When interstitial C near the interface of SiO2 on the polar faces of 4H-SiC (0.7 Å into the 4H-SiC from interface 2, the C face, (000-1), of 4H-SiC against SiO2, bonded to 1 C + 3 Si at charge +2, bonded to 1 C + 1 H + 2 Si at charge -2) is calculated with DFT-HSE06 (remark: one site in one model; the defect moves or rebonds away from this site; its depth differs with its charge; this method missed its lab check; includes rebonding), the vertical (-1 → 0) level relative to the valence band maximum of 4H-SiC is 1.55 eV, the E$_{relax}$ after vertical transition (-1 → 0) is 1.02 eV and the ΔQ (0/-1) is 4.1 amu^½ Å.